When GdSI [Pmmn] is calculated with rVV10, the max. atomic spin moment m_s is 6.927 μB.

We ran PBEsol on Cd6S5O [R3] and found that its volume per atom is 22.9 Å³/atom.

We ran optPBE-vdW on a Fe-for-Nb substitution in AlB2-type NbB2 (1 in every 8 substituted) (remark: doubtful: this method may have relaxed the cell to another structure than the given one) and found that its density of states N(E) averaged over approximately E_F ± 0.4 eV is 0.359 states/eV per atom, its spin polarisation in the vicinity of the Fermi level is -4.60 %, its net spin magnetisation per cell is 1.567 μB and its max. atomic spin moment m_s is 1.634 μB.

When the (10-11) facet of SrMg2As2 [P-3m1] (10.1 Å slab) is calculated with rSCAN, the calculated minimum direct band gap is 1.939 eV.

When a neutral Zr antisite on the Hf site in HfZrS2Se2 [P21/m] (24-atom supercell, referenced to the pure elements) is calculated with LAK (remark: doubtful: it includes the strain energy of another functional's geometry), the E_form is 0.06 eV.

When the (0 0 1) facet of Au3Ag2In2 [P-1] (6.6 Å slab) is calculated with WC (remark: doubtful), the E_vac − E_F is 3.81 eV.

When Ti2GaC MAX phase [P63/mmc] is calculated with HSE12s, the density of states N(E) averaged over approximately E_F ± 0.4 eV is 0.271 states/eV per atom.

We ran LDA on a neutral As vacancy in CsRb2Ag3As2 [R-3m] (32-atom cell, from the pure elements) (remark: doubtful: it includes the strain energy of another functional's geometry) and found that its E_form is 2.54 eV.

We ran TPSS on RbK2Tl3I6 [C2/m] and found that its alloy formation enthalpy from the R-3m parent compounds RbTlI2 and KTlI2 is 0.813 meV/atom.

We ran r2SCAN on a neutral K vacancy (site 2 of 2) in K3Ta2PbO9 [P-3m1] (30-atom cell) and found that its mean outward NN displacement Δr around the defect is 0.019 angstrom and its maximum atomic displacement in the host lattice is 0.080 angstrom.

When the (0 1 0) facet of Ni5Si [Cmmm] (20.4 Å slab) is calculated with HSE06, the magnetic moment per atom is 0.46 Bohr magnetons per atom.

When DyNi2Si2 [I4/mmm] is calculated with PBEsol+U+SOC, the magnetic moment per atom is 1.01 Bohr magnetons per atom.

When Ca3MgO4 [Pmmm] is calculated with WC, the calculated maximum bandgap in the neighbourhood of the Fermi energy is 3.843 eV and the calculated gap between the highest occupied and lowest unoccupied levels is 3.843 eV.

We ran PBEsol on a (100)-cut slab of Zr2Co2Sn (thickness: approx. 11 Å, indexing: ordered cell, substitution: Ir for outermost Co) and found that its E_vac − E_F is 3.66 eV.

We ran HSE06 on the (100) surface of ZrPd6Au2 [C2/m] (8.4 Å film) (remark: doubtful: it includes the strain energy of another functional's geometry) and found that its surface energy γ is 1.48 J/m^2.

When YCuMo2O8 [P-1] is calculated with GW (G0W0 from r2SCAN) (remark: doubtful: the cell's symmetry or starting geometry may have kept it from a lower structure), the calculated energy gap is 1.58 eV.

When a free-standing 2D crystal of TiMoReS6 [Cm] (1L) is calculated with rVV10, the cleavage energy is 0.47 J/m^2.

When a Te-for-vanadium substitution in Zn3V2O8 [Cmce] (1 in every 4 substituted) is calculated with r2SCAN+rVV10, the energy of substitution is 6.71 eV.

When Sb2TeSeBr2 [Pm] is calculated with HSE06+D3, the volume per atom is 32.0 Å³/atom.

We ran HSE06 on a neutral Bi-site vacancy (site 1 of 4) in Ca4Ni3Bi8 [P-4m2] (30-atom supercell, referenced to the pure elements) (remark: doubtful: it includes the strain energy of another functional's geometry) and found that its E_form is 0.56 eV.

We ran r2SCAN+rVV10 on a vanadium-for-Cr substitution in Ti2CrIr [Fm-3m] (25% V-doped) and found that its density of states N(E) averaged over approximately E_F ± 0.4 eV is 0.642 states/eV per atom, its spin polarisation in the vicinity of the Fermi level is -73.92 %, its net spin magnetisation per cell is 4.541 μB and its max. atomic spin moment m_s is 1.977 μB.

When the (1 1 0) facet of Ta5Pd [P4/mmm] (7.0 Å slab) is calculated with r2SCAN, the surface energy γ is 2.56 J/m^2.

We ran PBEsol on the (1 1 0) facet of WRu2Al [Fm-3m] (8.6 Å slab) and found that its E_vac − E_F is 4.75 eV.

When Hf6MnZn5 [Immm] is calculated with PBEsol, the density of states N(E) averaged over approximately E_F ± 0.4 eV is 0.485 states/eV per atom.

When Mn substituting for Si in hexagonal diamond Si [P63/mmc] (1 in 72) is calculated with r2SCAN (remark: doubtful), the energy of substitution is 1.86 eV.

When a neutral Pt-on-Te antisite (site 1 of 2) in HfPt3Se6Te2 [P3m1] (36-atom cell, from the pure elements) is calculated with r2SCAN+D3(BJ), the E_form is 1.58 eV.

We ran PBEsol on the (1 0 0) facet of ordered CdSe0.5Te0.5 [P4/nmm] (4.2 Å slab) and found that its electron affinity χ is 4.14 eV.

We ran HSE06 on a neutral Si antisite on the C site in Nb4AuSiC2 [P-6m2] (32-atom supercell, referenced to the pure elements) (remark: doubtful: it includes the strain energy of another functional's geometry) and found that its E_form is 3.02 eV.

When the (1 1 0) facet of LuPo [Fm-3m] (8.7 Å slab) is calculated with PBEsol, the density of states N(E) averaged over approximately E_F ± 0.2 eV is 1.051 states/eV per atom.

When a sheet of Mg2Al2S2Se3 [P-3m1] (1 layer) is calculated with HISS, the electron affinity χ is 2.74 eV.

We ran HSE06 on a Co-for-Ta substitution in A15 Ta3Au (1 in every 24 substituted) and found that its energy of substitution is 1.09 eV.

We ran rev-vdW-DF2 on Hf5Te4 [I4/m] and found that its density of states N(E) averaged over approximately E_F ± 0.4 eV is 0.572 states/eV per atom.